the product complex of the gas-phase ligand exchange TiCl4 + Al(CH3)3 → Ti(CH3)Cl3 + Al(CH3)2Cl (singlet) was studied in PBE0-D3(BJ)//ωB97X-D3(BJ) (remark: not checked against measurements), where its enthalpy at 298 K with respect to the infinitely separated reactants equals -81.4 kJ/mol.

Within PW6B95-D3(BJ)//ωB97X-D3(BJ), a gas-phase ligand-exchange intermediate (reactants Al(CH3)2Cl + Al(C2H5)3, products Al(C2H5)(CH3)Cl + Al(C2H5)2(CH3)) (singlet, with both the old and the new bonds) (remark: not checked against measurements) is found to have an enthalpy at 298 K with respect to the infinitely separated reactants of -96.5 kJ/mol.

Within r²SCAN-D4//ωB97X-D3(BJ), the reactant complex (RC) for the insertion reaction WCl5 + SiCl2 → W(SiCl3)Cl4 in the gas phase (doublet) (remark: not checked against measurements; strong spin-orbit coupling is left out) is found to have an enthalpy at 298 K with respect to the infinitely separated reactants of -58.5 kJ/mol.

an intermediate in the gas-phase oxidative addition of SiH2Cl2 to Ru(CH2CHCH2)2 to give RuH(CH2CHCH2)2(SiHCl2) (singlet, with both the old and the new bonds) was studied in ωB97M-V//ωB97X-D3(BJ) (remark: not checked against measurements), where its enthalpy at 298 K with respect to the infinitely separated reactants equals -164.5 kJ/mol.

Within PW6B95-D3(BJ)//ωB97X-D3(BJ), the product complex of the gas-phase protolysis Rh(CH2CHCH2)(CO)2 + HI → RhI(CO)2 + CH3CHCH2 (singlet) (remark: not checked against measurements) is found to have an enthalpy at 298 K with respect to the infinitely separated reactants of -117.3 kJ/mol.

the product complex of the gas-phase protolysis CoCp2 + HCOOH → Co(HCOO)Cp + CpH (doublet) was studied in ωB97M-V//ωB97X-D3(BJ) (remark: not checked against measurements), where its enthalpy at 298 K with respect to the infinitely separated reactants equals 7.8 kJ/mol.

the prereaction complex for gas-phase formation of Ta(CH3O)Cl4 and HCl from TaCl5 and CH3OH by protonolysis (singlet) was studied in PBE0-D3(BJ)//ωB97X-D3(BJ) (remark: not checked against measurements), where its enthalpy at 298 K with respect to the infinitely separated reactants equals -81.4 kJ/mol.

Within PBE0-D3(BJ)//ωB97X-D3(BJ), the product complex for the gas-phase ligand-exchange reaction MoOCl4 + AlH(CH3)2 → MoH(O)Cl3 + Al(CH3)2Cl (singlet) (remark: not checked against measurements) is found to have an enthalpy at 298 K with respect to the infinitely separated reactants of -184.1 kJ/mol.

the reactant complex of the gas-phase protolysis Ir(C2H4)2Cp + HI → Ir(C2H4)2I + CpH (singlet) was studied in PW6B95-D3(BJ)//ωB97X-D3(BJ) (remark: not checked against measurements), where its enthalpy at 298 K with respect to the infinitely separated reactants equals -27.6 kJ/mol.

the reactant complex for gas-phase abstraction from ScBr3 by atomic hydrogen to give ScBr2 and HBr (doublet) was studied in r²SCAN-D4//ωB97X-D3(BJ) (remark: not checked against measurements), where its enthalpy at 298 K with respect to the infinitely separated reactants equals -47.0 kJ/mol.

Within r²SCAN-D4//ωB97X-D3(BJ), the association complex formed by Ta(CH3)3Cl2 and Si2H6 in the gas phase before they exchange ligands to yield TaH(CH3)2Cl2 and CH3SiH2SiH3 (singlet) (remark: not checked against measurements) is found to have an enthalpy at 298 K with respect to the infinitely separated reactants of -5.3 kJ/mol.

Within r²SCAN-D4//ωB97X-D3(BJ), the product complex for the gas-phase ligand-exchange reaction IrF6 + SiH2Cl2 → IrHF5 + SiHCl2F (quartet) (remark: not checked against measurements; strong spin-orbit coupling is left out) is found to have an enthalpy at 298 K with respect to the infinitely separated reactants of -146.1 kJ/mol.

Within PBE0-D3(BJ)//ωB97X-D3(BJ), the product-side complex along the gas-phase abstraction path from ZrF4 + SiH3 to ZrF3 + SiH3F (doublet) (remark: not checked against measurements) is found to have an enthalpy at 298 K with respect to the infinitely separated reactants of 2.6 kJ/mol.

Within ωB97M-V//ωB97X-D3(BJ), the reactant complex of the gas-phase reaction HfCp2Cl2 + SiH(NH2)3 → HfHCp2Cl + SiCl(NH2)3 (singlet; second reactant: a molecular model of a hydride on nitride; surface modeled: silicon nitride) (remark: not checked against measurements) is found to have an enthalpy at 298 K with respect to the infinitely separated reactants of -27.8 kJ/mol.

the exit-channel complex of the gas-phase HfCl4 + SiHCl3 → Hf(SiCl3)Cl3 + HCl silylation (singlet) was studied in PW6B95-D3(BJ)//ωB97X-D3(BJ) (remark: not checked against measurements), where its enthalpy at 298 K with respect to the infinitely separated reactants equals 153.0 kJ/mol.

Within r²SCAN-D4//ωB97X-D3(BJ), the exit-channel complex of the gas-phase TiI4 + H → TiI3 + HI abstraction (doublet) (remark: not checked against measurements) is found to have an enthalpy at 298 K with respect to the infinitely separated reactants of -70.7 kJ/mol.